DFT results

compound; symmetry; functional; magnetic ordering temperature in the mean-field approximation [K]; ΘCW [K]; magnon bandwidth [meV]
RbGeVSe3; P21/m; r2SCAN+rVV10; 883; 883; 395